When the reaction O-SbCl2* + Se(SiMe3)2 → O-SbCl(Se(SiMe3))* + SiMe3Cl (ligand swap with a co-reactant; following O-H* + SbCl3 → O-SbCl2* + HCl; the grafted Sb is bonded to one O of the surface) on α-cristobalite SiO2(101) with 4.9 single silanols per nm² (1.63 nm² cell) is calculated with ωB97M-V//r2SCAN+rVV10 (remark: not checked against measurements; a higher saddle may lie on the way), the activation barrier (from the adsorbed state) is 1.28 eV, the transition-state energy (relative to the separated reactants) is 0.21 eV, the reverse barrier (from the adsorbed products) is 1.08 eV and the overall barrier (largest rise from any state to a later one, desorption included) is 1.28 eV.
We ran RPBE//r2SCAN+rVV10 on the reaction Al-N-H* + TaCl5 → Al-N-TaCl4* + HCl (next cycle's ligand exchange; following N-H* + AlMe3 → N-AlMe2* + CH4 and then N-AlMe2* + NH3 → N-AlMe(NH2)* + CH4 and then N-AlMe(NH2)* + NH3 → N-Al(NH2)2* + CH4; the grafted Al is bonded to one N and two NH2 of the surface) on β-Si3N4(0001) with 6.0 NH2 and 6.0 NH per nm² (1.50 nm² cell) (remark: r2SCAN+rVV10 missed its lab check on barriers; a higher saddle may lie on the way; other bonds change too) and found that its activation barrier (largest rise from a minimum to a saddle) is 1.31 eV and its overall barrier (largest rise from any state to a later one, desorption included) is 1.31 eV.
We ran HSE06-D3(BJ)//r2SCAN+rVV10 with a ωB97M-V cluster correction on the etch step (*Ge)2(*GeBr)GeBr + MeOH(g) → (*Ge)2(*GeBr)Ge(OCH3) + HBr(g) (MeOH replacing Br) on (100) germanium with a 2×1 dimer reconstruction and every dimer atom singly Br-terminated (1.28 nm² slab model) (remark: r2SCAN+rVV10 missed its lab check on barriers; the saddle may be that of another motion) and found that its activation barrier (from the adsorbed state) is 1.11 eV, its transition-state energy (relative to the separated reactants) is 0.90 eV, its reverse barrier (from the adsorbed products) is 0.45 eV and its overall barrier (largest rise from any state to a later one, desorption included) is 1.11 eV.
When the etch step (*GeH)(*Si)2Si(OH) + HBr(g) → (*GeH)(*Si)2SiBr + H2O(g) (HBr replacing OH) on Si₀.₅Ge₀.₅(100) fully covered by OH–Si–Ge–H dimers, with the adsorbates on alternating sides of the row (initial d(Si–O) = 1.66 Å, d(Si–Si) = 2.35 and 2.36 Å, d(Si–Ge) = 2.47 Å at the reacting Si, 1.66 Å bond cleaved, 1.22 nm² supercell) is calculated with HSE06-D3(BJ)//r2SCAN+rVV10 with a ωB97M-V cluster correction (remark: r2SCAN+rVV10 missed its lab check on barriers; one random arrangement of the alloy), the activation barrier (from the adsorbed state) is 0.64 eV, the transition-state energy (relative to the separated reactants) is 0.24 eV and the reverse barrier (from the adsorbed products) is 0.97 eV.
We ran rev-vdW-DF2//r2SCAN+rVV10 on the etch step (*Si)2(*SiBr)SiBr + Cl2(g) → (*Si)2SiBrCl + *SiBrCl (Cl2 breaking the Si-Si dimer bond) on (100) silicon with a 2×1 dimer reconstruction and every dimer atom singly Br-terminated (1.18 nm² slab model) (remark: r2SCAN+rVV10 missed its lab check on barriers; a lower path may exist) and found that its activation barrier (from the adsorbed state) is 0.78 eV, its transition-state energy (relative to the separated reactants) is 0.57 eV, its reverse barrier is 1.53 eV and its overall barrier (largest rise from any state to a later one) is 0.78 eV.
We ran HSE06-D3(BJ)//r2SCAN+rVV10 on the reaction O-H* + NbF5 → O-NbF4* + HF (first ligand exchange) on hydroxylated α-phase Al₂O₃(0001) at 15.3 bridging OH per nm² (lateral cell size 1.37 nm²) (remark: r2SCAN+rVV10 missed its lab check on barriers; other bonds change too) and found that its activation barrier (from the adsorbed state) is 0.78 eV.